rhombohedral La2SrP(11-20) slab (No. 160), 4.1 Å slab / PBEsol / surface energy γ: 0.80 J m⁻²
rhombohedral Al4CoIr2(0001) slab (No. 166), 6.6 Å slab / PBEsol / surface energy γ: 1.67 J m⁻²
LaRhGe (P63/mmc), (11-20) surface, 4.2 Å film / HSEsol (remark: doubtful: it includes the strain energy of another functional's geometry) / surface energy γ: 1.29 J m⁻²
orthorhombic Al2In3P3As2(100) slab (No. 44), 6.1 Å slab / MACE-MPA-0+D3(BJ) (machine-learned potential) / surface energy γ: 0.82 J m⁻²
tetragonal VY2AsO8(100) slab (No. 119), 3.5 Å slab / r2SCAN / surface energy γ: 0.75 J m⁻²
orthorhombic InCuAg3(100) slab (No. 62), 7.0 Å slab / HSE06 (remark: doubtful: it includes the strain energy of another functional's geometry) / surface energy γ: 0.97 J m⁻²
CaAl2Si2-type Mg2BaAs2(11-20) slab (No. 164), 11.2 Å slab / PBEsol / surface energy γ: 0.75 J m⁻²
orthorhombic NiPt3(110) slab (No. 47), 8.8 Å slab / r2SCAN / surface energy γ: 1.65 J m⁻²
1T-NiLi2O2(0001) slab, 4.9 Å slab / PBEsol+U / surface energy γ: 0.56 J m⁻²
cubic SnSrF6(001) slab (No. 225), 13.1 Å slab / r2SCAN+D3(BJ) / surface energy γ: 0.35 J m⁻²
monoclinic Al2Cu4Ni(010) slab (No. 8), 5.4 Å slab / r2SCAN / surface energy γ: 1.79 J m⁻²
tetragonal AlFe2Si(110) slab (No. 123), 3.9 Å slab / PBEsol / surface energy γ: 2.31 J m⁻²
orthorhombic Ag3BrI2(010) slab (No. 44), 20.2 Å slab / LDA (remark: doubtful: it includes the strain energy of another functional's geometry) / surface energy γ: 0.13 J m⁻²
tetragonal AlFe2W(110) slab (No. 123), 16.1 Å slab / HSEsol (remark: doubtful: it includes the strain energy of another functional's geometry) / surface energy γ: 2.77 J m⁻²
triclinic Sn13Fe2(100) slab (No. 2), 13.6 Å slab / HSE06 (remark: doubtful: it includes the strain energy of another functional's geometry) / surface energy γ: 0.44 J m⁻²
tetragonal PdRhBaSb2(100) slab (No. 129), 4.7 Å slab / optB88-vdW (remark: doubtful: it includes the strain energy of another functional's geometry) / surface energy γ: 0.74 J m⁻²